* clean (110) surface of RuAl, F atom (in CF; bonded to C) of reacted CF3 (split into CF (on Ru) and 2 × F (on Al and Ru)), coverage 1.00 × 10¹⁴ cm⁻²: PBEsol ΔSCF on r2SCAN+rVV10 geometries (remark: not checked against measurements; other products may be lower) F 1s binding energy shift relative to F bonded to H in gas-phase HF (work function of the adsorbate-free surface added) -1.69 eV
* a-Al2O3 (7.2 OH/nm²), F atom (bonded to Al of the surface) of reacted HF (split into F (on Al) and H (on O)), coverage 0.90 × 10¹⁴ cm⁻²: PBEsol ΔSCF on r2SCAN+rVV10 geometries (remark: not checked against measurements; one small patch, and a learned potential made the glass; the surface is metastable, as it has a lower form; other products may be lower) EB(F 1s) − EB(F 1s, F bonded to H in HF gas) -4.41 eV
* amorphous InGaZnO4 with 6.9 OH per nm², F atom (bonded to Ga and Zn of the surface) of reacted F2 (split into F (on Ga and Zn) and F (on Ga)), coverage 0.86 per nm²: HSE06 ΔSCF on r2SCAN+rVV10 geometries (remark: not checked against measurements; one small patch, and a learned potential made the glass; the surface is metastable, as it has a lower form; other products may be lower) BE(F 1s) − BE(F 1s, F bonded to F in F2 gas) -8.16 eV
* bare, unpassivated (-111) surface of the monoclinic polymorph of HfO2, F atom (bonded to Mo; F-Mo 1.84 Å) of intact adsorbed MoF6, coverage 0.76 × 10¹⁴ cm⁻²: PBEsol ΔSCF on r2SCAN+rVV10 geometries (remark: not checked against measurements; at best metastable, as a reacted form is lower; less sure, as electrons probably drifted into a level that the hole pulls down) EB(F 1s) − EB(F 1s, F bonded to Mo in MoF6 gas) -2.77 eV
* 4H-SiC (No. 186), interstitial F atom (F_{i}), 4H polytype, charge +1, atom: F with 1 C at 1.50 Å and 1 Si at 1.68 Å, part of the defect: HSE06 ΔSCF on r2SCAN geometries (remark: such values missed their lab check, which had only other elements) F 1s core-level shift with respect to F_C in the +1 charge state 0.52 eV
* clean (010) face of orthorhombic NiSi (Pnma, shortest axis b), F atom (in C4F5; bonded to C; F-C 1.42 Å; one of 4 alike) of reacted hexafluorobutadiene (split into C4F5 (on Ni and Si) and F (on Si)), coverage 0.89 × 10¹⁴ cm⁻²: RPBE ΔSCF on r2SCAN+rVV10 geometries (remark: not checked against measurements; the thin slab distorts; the surface is metastable, as it has a lower form; other products may be lower) shift in fluorine 1s binding energy, referred to the vacuum level by adding the adsorbate-free surface's work function, from that of C-bonded F lying 1.31 Å from its heavy neighbor in C4F6 vapor -4.33 eV
* bare Ru(0001), F atom (bonded to C, and to Ru of the surface; F-C 1.41 Å, F-surface Ru 2.41 Å) of intact adsorbed hexafluorobutadiene, coverage 0.99 per nm²: r2SCAN ΔSCF on r2SCAN+rVV10 geometries (remark: not checked against measurements) shift in fluorine 1s binding energy, referred to the vacuum level by adding the adsorbate-free surface's work function, from that of C-bonded F lying 1.35 Å from its heavy neighbor in C4F6 vapor -2.88 eV, initial-state part of the F 1s shift (relative to F bonded to C in gaseous C4F6, 1.35 Å from its heavy neighbour, after adding the adsorbate-free surface's work function) 0.37 eV, final-state (screening) part of the F 1s shift (relative to F bonded to C in gaseous C4F6, 1.35 Å from its heavy neighbour, after adding the adsorbate-free surface's work function) -3.25 eV
* (111) surface of TiN with a full oxygen overlayer where the next nitrogen layer would lie and hydrogen on every third oxygen atom, F atom (bonded to Hf) of intact adsorbed HfF4, coverage 1.08 × 10¹⁴ cm⁻²: PBEsol ΔSCF on r2SCAN+rVV10 geometries (remark: not checked against measurements; an idealized termination; the hole is probably overscreened in this small cell; a charge-transfer final state, so the main line may lie higher) F 1s binding energy shift relative to F bonded to Hf in gas-phase HfF4 (work function of the adsorbate-free surface added) -3.78 eV
* rutile SnO2 (No. 136), Zn-F pair (Zn_{Sn}–F_{O}), charge -1, atom: F with 2 Sn at 2.10 to 2.13 Å, 1 Zn at 2.37 Å and 1 O at 2.67 Å, part of the defect: PBEsol ΔSCF on r2SCAN geometries (remark: such values missed their lab check, which had only other elements) F 1s core-level shift with respect to F_O in the +1 charge state -1.22 eV
* bare C54-TiSi2(001), F atom (bonded to Ti of the surface; one of 2 alike) of reacted MoF6 (split into F4Mo (on Si and Ti) and 2 × F (on Ti)), coverage 0.64 per nm²: r2SCAN ΔSCF on r2SCAN+rVV10 geometries (remark: not checked against measurements; the thin slab distorts; the surface is metastable, as it has a lower form; other products may be lower) F 1s binding energy shift relative to F bonded to Mo in gas-phase MoF6 (work function of the adsorbate-free surface added) -5.78 eV, F 1s initial-state shift vs. Mo-bound F in MoF6(g), adsorbate-free surface work function added -3.19 eV, F 1s final-state shift (screening part only) vs. Mo-bonded F in MoF6(g), after adding the adsorbate-free surface work function -2.59 eV
* uncovered (111) face of copper, F atom (bonded to 3 Cu of the surface) of reacted ClF (split into F (on Cu) and Cl (on Cu)), coverage 1.14 × 10¹⁴ cm⁻²: RPBE ΔSCF on r2SCAN+rVV10 geometries (remark: not checked against measurements; other products may be lower) F 1s binding energy shift relative to F bonded to Cl in gas-phase ClF (work function of the adsorbate-free surface added) -6.64 eV
* hydroxylated α-quartz SiO2(0001) (9.7 geminal OH/nm²), F atom (bonded to B; one of 3 alike) of intact adsorbed BF3, coverage 0.70 × 10¹⁴ cm⁻²: r2SCAN ΔSCF on r2SCAN+rVV10 geometries (remark: not checked against measurements) EB(F 1s) − EB(F 1s, F bonded to B in BF3 gas) -2.89 eV, F 1s initial-state shift vs. B-bound F in BF3(g) -1.58 eV, F 1s core-level shift minus its initial-state part, relative to F bonded to B in gas-phase BF3 -1.31 eV
* diamond-cubic Ge, O-F pair (O_{i}–F_{i}), at the measured lattice, charge -1, atom: F with 4 Ge at 2.13 to 2.72 Å and 1 O at 2.63 Å, part of the defect: HSE06 ΔSCF on r2SCAN geometries (remark: such values missed their lab check, which had only other elements; one k-point can split like atoms by about 0.3 eV) F 1s BE shift referenced to the F_i defect with charge -1 0.35 eV
* clean β-Si3N4(10-10) slab, F atom (bonded to Si of the surface) of reacted HF (split into F (on Si) and H (on N)), coverage 0.76 × 10¹⁴ cm⁻²: r2SCAN ΔSCF on r2SCAN+rVV10 geometries (remark: not checked against measurements; other products may be lower) EB(F 1s) − EB(F 1s, F bonded to H in HF gas) -2.18 eV, F 1s initial-state shift vs. H-bound F in HF(g) 0.57 eV, F 1s core-level shift minus its initial-state part, relative to F bonded to H in gas-phase HF -2.75 eV
* uncovered (110) face of molybdenum, F atom (bonded to 3 Mo of the surface; one of 3 alike) of reacted ClF3 (split into Cl (on Mo) and 3 × F (on Mo)), coverage 0.89 × 10¹⁴ cm⁻²: r2SCAN ΔSCF on r2SCAN+rVV10 geometries (remark: not checked against measurements; other products may be lower) F 1s binding energy plus the adsorbate-free surface's work function, minus the mean 1s binding energy of the inequivalent F atoms bonded to Cl in gaseous ClF3 -3.89 eV, initial-state part of the F 1s shift (relative to F bonded to Cl in gaseous ClF3, the mean over its unlike such atoms, after adding the adsorbate-free surface's work function) -0.68 eV, final-state (screening) part of the F 1s shift (relative to F bonded to Cl in gaseous ClF3, the mean over its unlike such atoms, after adding the adsorbate-free surface's work function) -3.21 eV
* monoclinic ZrO2 (No. 14), F-Cl pair (F_{i}–Cl_{O}), charge +2, on the O site with 3 Zr at 2.05 to 2.16 Å, atom: F with 3 Zr at 2.21 to 2.38 Å, 5 O at 2.42 to 2.66 Å and 1 Cl at 2.53 Å, part of the defect: r2SCAN ΔSCF (remark: such values missed their lab check, which had only other elements) F 1s core-level shift with respect to F_O in the +1 charge state -0.71 eV, initial-state F 1s binding-energy shift with respect to the F_O defect with charge +1 -0.54 eV, F 1s XPS shift due to final-state effects (referenced to fluorine substituting for oxygen in the +1 charge state) -0.17 eV